Calculated properties

crystal & space group & case & functional & remark & result & lab value \\
\hline
H-Ge(111) surface with each top Ge atom singly terminated & - & etch step (*Ge)GeH2Cl + HCl(g) → *GeH + GeH2Cl2(g) (HCl breaking the last Ge-Ge back bond), cell area 1.25 nm² & HSE06-D3(BJ)//r2SCAN+rVV10 with a CCSD(T) cluster correction & r2SCAN+rVV10 missed its lab check on barriers & activation barrier (from the adsorbed state) 2.01 eV; transition-state energy (relative to the separated reactants) 1.79 eV; reverse barrier (from the adsorbed products) 1.98 eV & - \\
cubic yttrium sesquioxide & - & pair made of Zr on the Y site and H in an interstitial position (Zr_Y–H_i), charge 0, C1 symmetry, local vibrational mode: the highest of 3 & HSE06 at r2SCAN's lattice & - & harmonic wavenumber 1167 cm-1 & - \\
gaseous InCl2(OEt) & - & name: dichloro(ethoxo)indium & binary-encounter-Bethe (BEB) theory on Hartree-Fock orbitals with an ωB97M-V threshold & this method missed its lab check & peak total electron-impact ionization cross section 16.0 Å² & - \\
gaseous NbCl5(PH3) & - & name: pentachloro(phosphine)niobium & binary-encounter-Bethe (BEB) theory on G0W0 levels//ωB97X-D3(BJ) & not checked against measurements & peak total electron-impact ionization cross section 27.0 Å²; electron energy at the peak of the ionization cross section 66 eV & - \\
amorphous multicomponent oxide with In, Ga and Zn cations in a mole ratio of 2:3:1 & - & O atom (bonded to 1 In, 2 Ga and 1 Zn; 2.37 Å from the defect) at an O vacancy with one H 2.9 Å away (charge -1; as H on metal; the missing O was bonded to 2 In and 2 Ga; the metals nearest to the vacant site are Zn at 0.9 Å, In at 2.2 Å, In at 2.4 Å, Ga at 2.6 Å and Zn at 3.4 Å) & HSE06 on r2SCAN geometries & such values missed their lab check; a learned potential made the glass; metals trap two of the electrons, and in HSE06 such forms are almost never as stable as charge +1 & quadrupole coupling C_Q of ¹⁷O -4.09 MHz & - \\
W-substituted In2O3 (Ia-3, 6.25% of the In sublattice, dopant concentration 1.9×10²¹ cm⁻³) & - & charge-neutral periodic doping, site bonded to 6 oxygen atoms, cell fixed to the undoped r2SCAN lattice, dopant site symmetry 2, no spin-orbit interaction & HSE06 on r2SCAN geometries & not checked against measurements; another form is close in energy, and other methods may prefer it; unreliable, as the coarse k-mesh may polarize the carriers falsely & spin splitting of the valence band edge (minority minus majority) 0.013 eV; spin splitting of the conduction band edge (minority minus majority) -0.095 eV & - \\
HfO2 (amorphous, 6.7 surface F per nm²) & - & Si atom (bonded to N and 3 C; one of 2 alike) of intact adsorbed SiMe3(NHSiMe3), surface concentration Γ = 0.84 nm⁻² & HSE06 ΔSCF on r2SCAN+rVV10 geometries & its lab check passed, but had no case like this; one small patch, and a learned potential made the glass; the surface is metastable, as it has a lower form & core-level Si 2p3/2 binding energy (from the vacuum level of the adsorbate-free surface, calibrated to one measured line) 106.37 eV & - \\
reaction of the HF2⁻ anion with Si(OH)2F–OSi(OH)3 (model compound for SiO2) that cleaves the Si–O linkage in water & - & associative attack at 1 molar etchant, with 2 more water molecules included explicitly & PBE0-D3(BJ)/SMD//B3LYP-D4 & this method missed its lab check & Gibbs energy barrier at 25 °C (largest rise from the reactants or any minimum reached first) 48.1 kJ/mol; log10 of the Eyring rate per bond in s⁻¹ (25 °C, 1 mol/L of etchant) 4.4 & - \\
a bilayer of BiTeI (I-Bi-Te from the bottom) on BiTeI (Te-Bi-I from the bottom) sliding from AbC AcB to AbC BaC stacking & - & sites lettered from the bottom, anions in capitals & LDA & not checked against measurements & energy of a shear domain wall (Frenkel-Kontorova model) 0.468 eV/nm; energy of a tensile domain wall (Frenkel-Kontorova model) 0.786 eV/nm; width of a tensile domain wall (Frenkel-Kontorova model) 4.87 nm & - \\
dimolybdenum nitride (Mo2N) & I41/amd & Fe diffusing interstitially & RPBE on r2SCAN geometries & not checked against measurements; the host's order may not be its lowest; the perfect host can distort, which makes this less sure & migration barrier (in all three dimensions) 1.08 eV; solution energy at the highest saddle (against bulk Fe) 4.24 eV & - \\
near-interface As dangling-bond trap with Al, Ga and In back bonds (one of each) for Al2O3 on As-terminated In0.5Ga0.5As(001) & - & 1.0 Å into the In0.5Ga0.5As from interface 2, the lower As-terminated (001) face of In0.5Ga0.5As against Al2O3, total charge 0, reaction: As• + H2O → As-OH + H & r2SCAN & one path at one site in one model; the released atom ends up bonded, not free; an end point may not be fully relaxed; the path dips below its start; not checked against measurements & reaction energy (final less initial state) 0.89 eV & - \\
gaseous MoCp2Cl2 & - & name: dichlorobis(cyclopentadienyl)molybdenum & G0W0@ωB97X-D3(BJ)//ωB97X-D3(BJ) & not checked against measurements & binding energy of occupied level 7 (counted from the highest, with levels of like energy grouped) 10.6 eV; binding energy of occupied level 8 (counted from the highest, with levels of like energy grouped) 10.7 eV; binding energy of occupied level 9 (counted from the highest, with levels of like energy grouped) 11.1 eV; binding energy of occupied level 10 (counted from the highest, with levels of like energy grouped) 11.1 eV; binding energy of occupied level 11 (counted from the highest, with levels of like energy grouped) 13.2 eV; binding energy of occupied level 12 (counted from the highest, with levels of like energy grouped) 13.8 eV & - \\
dissociation of adsorbed SiI2CH3 into adsorbed SiICH3 and I on Mo/Si-terminated tetragonal MoSi2(110) & - & - & rev-vdW-DF2 & further bonds break past the saddle & Si-I distance in the transition state (breaking bond) 3.78 Å; magnitude of the transition state's imaginary frequency (rigid slab) 46 cm-1; net Bader charge on the adsorbate in the transition state -0.49 e; zero-point correction to the forward barrier -0.01 eV & - \\
the gas-phase reaction Al(CH3)3 + HOSiH2OSiH2OH → Al(OSiH2OSiH2OH)(CH3)2 + CH4 & - & path: direct proton transfer from the second OH; second reactant: a molecular model of a pair of neighbouring silanols; surface modeled: silica & transition-state theory with Eckart tunneling on ωB97M-V//ωB97X-D3(BJ) & not checked against measurements; overstated, as the saddle lies below the reactants & log10 of the reaction probability per collision (100 °C, high-pressure limit) -2.6; log10 of the reaction probability per collision (200 °C, high-pressure limit) -3.4; log10 of the reaction probability per collision (300 °C, high-pressure limit) -3.9; log10 of the reaction probability per collision (400 °C, high-pressure limit) -4.2 & - \\
amorphous InGaO_x (In/Ga = 2/1) & - & In atom (bonded to 5 O; 3.64 Å from the defect) at interstitial H (charge -1; as a hydroxyl; nearest metals Ga at 2.4 Å, In at 2.5 Å, In at 2.6 Å, In at 2.6 Å and In at 2.9 Å) & r2SCAN & not checked against measurements; a learned potential made the glass; it may ionize in a larger cell; metals trap two of the electrons, and in HSE06 such forms are almost never as stable as charge +1; without the cell's charged background, about 0.2 eV higher per unit of positive charge; with the core hole its sign may differ & initial-state In 1s binding-energy shift (relative to its element's mean in the defect-free film) 0.10 eV; initial-state In 1s binding-energy shift (relative to the same atom without the defect) 0.06 eV & - \\
nickel disilicide (NiSi2) & Fm-3m & one C atom captured by the Ni monovacancy & PBEsol on rescaled r2SCAN geometries & not checked against measurements & log10 of the vacancies per host atom needed to trap half of the C (100 °C) -20.3; log10 of the vacancies per host atom needed to trap half of the C (400 °C) -11.3; log10 of the vacancies per host atom needed to trap half of the C (800 °C) -7.1 & - \\
zinc-blende GaAs & F-43m & Mo on Ga's site, net spin 1 μB at charge 0 and 0 μB at charge -1 & DD-r2SCAN & the spin is unsure & transition level above valence band (0/-1) 1.25 eV; transition level below conduction band (0/-1) 0.09 eV & GaAs (F-43m): defect level below the conduction band = 0.806 eV (for Mo, acceptor, substitutional, Ga site uncertain, luminescence) \\
cubic diindium trioxide & - & pair made of Mg on the In site and Mg on the In site (Mg_In–Mg_In), charge -1, spin 1/2, on the In site with 6 O at a mean 2.18 Å and the In site with 6 O at a mean 2.19 Å, about C1 symmetry, nucleus: Mg with 6 O at 2.10 to 2.18 Å, part of the defect, 2.1 Å from the atom with the most spin & PBEsol on HSE06 geometries & this charge is never the stable one; the isotropic part lacks core polarization & isotropic ²⁵Mg hyperfine coupling a 3.14 MHz; axial ²⁵Mg hyperfine coupling b (A∥ = a + 2b) -0.15 MHz & - \\
CaF2 & Fm-3m & N migration by the interstitial mechanism, path: the lowest for long-range travel, charge -1 & r2SCAN & a rival form or path lies close; not checked against measurements & migration volume (positive if pressure raises the barrier) 5.1 Å³ & - \\
amorphous InGaZnO4 with 6.9 OH/nm² & - & band of the Si-H stretch of SiH3 bonded to O (the 3rd highest in wavenumber of 3 such; one mode per cell) at the reacting site before the step O-H* + O-SiH3* → (O)2SiH2* + H2 (earlier: SiH3(NiPr2) binds at O-H and loses NiPr2 as HNiPr2), 1.2 nm² surface cell & r2SCAN+rVV10 & one small patch, and a learned potential made the glass & mean length of the stretching bonds 1.499 Å; Cartesian force constant between the bond's two atoms (along the bond) 14.6 eV/Å² & - \\
aqueous-phase hydrolysis of the Zn-Se linkage by H3O⁺ in the Zn(OH)(H2O)2-SeH cluster representing ZnSe & - & 1 M etchant, +3 explicit H2O, hydrolytic cleavage & PBE0-D3(BJ)/SMD//B3LYP-D4 & this method missed its lab check; the change with temperature is unreliable; the metal has fewer neighbors than in many solids, so may react far more easily than its film; the metal may hold too few waters; ωB97M-V's barriers on metals are below measured ones & log10 of the Eyring rate per bond in s⁻¹ (80 °C, 1 mol/L of etchant) 4.7; log10 of the Eyring rate per bond in s⁻¹ (160 °C, 1 mol/L of etchant) 6.3 & - \\
aluminium arsenide (AlAs) & - & Al on the As site (Al_As), total spin moment of 2 μB in the +2 charge state and 3 μB in the +1 charge state & HISS & one charge is never the lowest (negative U); such values missed their lab check & vertical emission energy if radiative (electron capture at charge +2) 1.18 eV; vertical photoionization energy (hole release from charge +2) 1.20 eV & - \\
monoclinic zirconium(IV) oxide & - & pair made of Ga on the Zr site and an O vacancy (Ga_Zr–V_O), charge -2, spin 1/2, on the O site with 3 Zr at a mean 2.09 Å, about C1 symmetry, nucleus: Zr with 7 O at 2.05 to 2.28 Å, 3.38 Å from the atom with the most spin & DD-PBE0 on HSE06 geometries & hardly checked against measurements for such a metal; much of the isotropic part may be the PAW potential's error; the isotropic part is numerically unsure by about 3 MHz; the orbital term is left out, and may be large; the isotropic part lacks core polarization & isotropic ⁹¹Zr hyperfine coupling a 8.91 MHz & - \\
bilayer of GaSe-type Ga2SSe (S-Ga-Ga-Se from the bottom) on H-MoTe2 sliding from AbA BccB to AbA CaaC stacking & - & atomic planes listed from the bottom, A/B/C for anions, layers strained to share one in-plane unit cell & optB86b-vdW & not checked against measurements; sensitive to the choice of valence shells & interlayer binding energy (in AbA BccB stacking) 21.48 meV/Å²; sliding barrier (out of AbA BccB stacking) 22.58 meV per unit cell; sliding barrier per area (out of AbA BccB stacking) 2.016 meV/Å²; sliding barrier (out of AbA CaaC stacking) 10.04 meV per unit cell; peak interlayer shear stress (out of AbA BccB stacking) 445 MPa & - \\
clean Co(0001) & - & ordered monolayer of the phosphonic acid C12H11O3P (R-PO(OH)2 → RPO3H* + ½ H2, R = biphenyl-4-yl), surface density 4.76 molecules per nm², 2 in each cell & optB88-vdW on rev-vdW-DF2 geometries & not checked against measurements; uncertain by about 0.2 μB & change in the ferromagnetic slab's spin moment on coating -0.2 μB per molecule & - \\
GaF3(01-12) (5-fold-coordinated site) & - & reaction GaBr2* + F* + HBr(g) → GaBr3* + HF(g) at a top Ga atom (originally bonded to 5 F), 2.01 nm² supercell & r2SCAN+rVV10 & not checked against measurements; a state may be metastable & reaction energy of the ligand's uptake 0.90 eV & - \\
V_O–N complex near the m-HfO2(001)/a-SiO2 interface & - & within non-crystalline SiO2, 0.6 Å from interface no. 1 & HISS & one site in one model; includes a wider rearrangement of the stack; not checked against measurements & binding energy (positive if bound) relative to a free N atom (Fermi level at the VBM of monoclinic HfO2) 2.96 eV & - \\
solid Fe(C7H8BO2)(C5H5) (C7H8BO2 has SMILES c1cc[c-](B2OCCO2)c1) & - & molecules packed in space group P212121, Z(primitive) = 4 & rev-vdW-DF2 & - & density 1.638 g/cm³; shortest lattice constant 5.772 Å; middle lattice constant 9.795 Å; longest lattice constant 18.358 Å; lowest optical phonon wavenumber at Γ 30 cm-1 & - \\
α-quartz GeO2 & P3121 & Rh on Ge's site & DD-RSH-CAM & - & distance from the Rh atom to its nearest neighbour, O (charge -3) 1.94 Å; displacement of the Rh atom from the lattice site (charge -3) 0.63 Å & - \\
titanium disilicide (TiSi2) & Cmcm & vacancy-mediated Cd diffusion, substituting for Si, with an Si vacancy partner, cell setting a < c < b, rich conditions bounded by the elemental phases or by spontaneous vacancy formation, other compounds neglected & optB86b-vdW on r2SCAN geometries & the same calculation in r2SCAN missed its lab check; diffusion in real samples may be far faster & activation energy of diffusion with equilibrium vacancies (Ti-rich) 0.65 eV; activation energy of diffusion with equilibrium vacancies (Si-rich) 1.49 eV & - \\
F at the Σ7 (0001) twist grain boundary in hcp Ru & - & one solute atom per 1.33 nm² & r2SCAN & only its sign was checked against measurements & Rice-Wang change in the work of separation per solute atom (negative if embrittling) (solute at its most stable site on either fracture surface) -3.43 eV; change in the work of separation per area (solute at its most stable site on either fracture surface) -0.41 J/m² & - \\
β-gallium sesquioxide & - & pair made of Hf on the Ga site and an O self-interstitial (Hf_Ga–O_i), charge 0, spin 1/2, on the Ga site with 6 O at a mean 2.00 Å, about C1 symmetry, nucleus: Ga with 5 O at 1.86 to 2.00 Å, 2.0 Å from the atom with the most spin & HSE06 & this charge is never the stable one; the isotropic part lacks core polarization & principal ⁶⁹Ga hyperfine value (smallest in size) -89.9 MHz; principal ⁶⁹Ga hyperfine value (middle in size) -92.7 MHz; principal ⁶⁹Ga hyperfine value (largest in size) -98.3 MHz & - \\